| Compound | System | Functional | Remark | E$_B$, positive when bound, relative to interstitial H 6.0 Å deep in amorphous InGaZnO$_4$, E$_F$ = E$_{VBM}$ of amorphous InGaZnO$_4$ [eV] | H dissociation energy to interstitial H 6.0 Å into a-InGaZnO$_4$, E$_F$ at mid-gap of a-InGaZnO$_4$ [eV] | Hydrogen binding energy with respect to interstitial H 6.0 Å into amorphous InGaZnO$_4$ (positive = bound), Fermi level at the conduction-band minimum of amorphous InGaZnO$_4$ [eV] |
|---|---|---|---|---|---|---|
| N_O with added H near the a-SiO$_2$/a-InGaZnO$_4$ interface | distance from interface 2 into the amorphous InGaZnO$_4$: 1.1 Å | r2SCAN meta-GGA | one site in one model; not checked against measurements | 0.05 | 0.54 | 0.54 |